[r2SCAN+U] ErCrO3 (Pnma), at 600 K: third-order anharmonic force in classically sampled thermal configurations as a percent of the harmonic force = 19, % of heat-carrying phonon scattering from 4ph processes = 14, coherence contribution to lattice thermal conductivity in percent = 12
[r²SCAN] Li4TiO4 (lithium orthotitanate) (Cmcm), for T = 600 K: third-order anharmonic force in classically sampled thermal configurations as a percent of the harmonic force = 27, % of heat-carrying phonon scattering from 4ph processes = 13, coherence contribution to lattice thermal conductivity in percent = 21